formula	case	method	remark	result
amorphous Ta2O5 with 4.7 OH per nm², carrying the product of Ru(PhEt)(Et-chd) → RuC8H12* + C8H10* (and then C8H10 leaves to the gas)	reaction Ru(Et-chd)* + H2 → Ru(H2)* + Et-chd (with the co-reactant's H-H bond parted), 1.27 nm² cell, gas at 10 Pa	transition-state theory on optB88-vdW//r²SCAN+rVV10	not checked against measurements; a barrierless path may exist; a higher saddle may lie on the way; a lower path may exist; includes a rearrangement of the surface; one patch of a glass that a learned potential made; the precursor's own reaction is doubtful; the slab has a lower form	Arrhenius activation energy for reaction from the adsorbed state (250 °C) 1.31 eV; log10 of the forward rate constant from the adsorbed state (s⁻¹) at 250 °C 0.7
clean TiN(100)	reaction Mn(iPr-amd)2 → Mn(iPr-amd)* + iPr-amd* (Mn(iPr-amd)2 = bis(N,N'-diisopropylacetamidinato)manganese) at a full inhibitor layer of aniline (bound by aniline → C6H6N* + ½ H2; 4.5 per nm²), less one molecule per cell,, 1.78 nm² cell, gas at 10 Pa	transition-state theory on r²SCAN+rVV10	not checked against measurements; a surface atom is drawn up, over an unknown barrier; from a constrained structure, not a true saddle; the final products' energy is unknown; the top may be a constrained point on the way into the layer; with estimated vibrations	log10 of net reaction events per site per second at 150 °C, disregarding competing reactions -49.1; log10 of net reaction events per site per second at 250 °C, disregarding competing reactions -40.6; log10 of net reaction events per site per second at 350 °C, disregarding competing reactions -34.9
amorphous HfO₂ with 6.7 OH/nm²	reaction HfCl4 → HfCl3* + Cl* at a full inhibitor layer of dichlorodimethylsilane (bound by SiMe2Cl2 + H* → SiC2H6Cl* + HCl; 3.3 per nm²), 1.19 nm² cell	HSE06-D3(BJ)//r²SCAN+rVV10	not checked against measurements; an unconfirmed saddle; one patch of a glass that a learned potential made	TS energy relative to separated reactants 0.84 eV; activation energy from the adsorbed state 1.72 eV; increase in TS energy caused by the inhibitor, relative to the uninhibited surface, each at its best site 3.21 eV
bare Co(0001)	reaction RuCpEt(CO)2 → C9H9O2Ru* + H* (by C-H scission; RuCpEt(CO)2 = dicarbonyl(cyclopentadienyl)(ethyl)ruthenium), 0.84 nm² cell	r²SCAN+rVV10	-	dTS(C–H) of the bond cleaved in the reaction 1.58 Å; lower limit of the transition-state imaginary frequency 761 cm-1; zero-point correction to the TS energy referenced to the separated reactants -0.22 eV